DFT results

## Zn₂Ge₂AsP₃ (space group C2, no. 5), temperature: 300, mass of: Ge, mass: 28.1
Boltzmann equation in r²SCAN, with Ge's mass set to 28.1 results
Tr(κph)/3 at T = 300 K from the phonon Boltzmann equation at the r2SCAN level, with one atomic species assigned a different mass: 22.17 W/(m·K)
r2SCAN Boltzmann-transport lattice thermal conductivity κl along the best-conducting direction at 300 K after mass substitution on one element: 24.68 W/(m·K)
smallest principal component of the lattice thermal conductivity tensor at 300 K from the Boltzmann transport equation with r²SCAN and a modified mass for one element: 19.50 W/(m·K)
κ_lat anisotropy ratio (max/min) at 300 K from the r2SCAN phonon BTE with mass substitution on a single element: 1.27
orientationally averaged lattice thermal conductivity κl at 300 K with monoisotopic elements and mass substitution on one species (Peierls–Boltzmann equation, r2SCAN): 22.94 W/(m·K)
r²SCAN BTE mode-averaged phonon linewidth normalized by frequency at 300 K with mass substitution on one element: 0.76 %